Formula; Space group; System; Theory; Calculated bandgap [eV]
TlPb2F5; I4/mmm; -; HSE06; 4.69
C8H12; C2/c, no. 15; pressurized to 6 GPa; PBEsol+D3(BJ); 5.69
MnRhCoGe; F-43m, no. 216; uniaxial [111] strain of +1%; PBEsol+DMFT; 0.00
MgHgPt3Si; R3m; on the lattice of MgZnPt3Si; HSE06; 0.00
CsCrAs2S7; C2; on the lattice of CsCrP2S7; LDA+U; 1.48
TlZnCdBO3Cl2; R3, no. 146; pressurized to 0.5 GPa; PBEsol0; 5.15
cesium lead bromide; Cmcm, no. 63; uniaxial [100] strain of +1%; revPBE0; 4.38
Nb3GaN; Cmcm; +1.6% biaxial strain in the (001) plane; PBEsol; 0.00